monoclinic HfO$_{2}$, N interstitial defect (N$_{i}$), net spin 0 μB at charge +1 and 1 μB at charge 0, in a metastable form at charge 0 | HISS (remark: depends on the cell's size; such values missed their lab check) | vertical photoionization energy (electron release from charge 0): 1.35 eV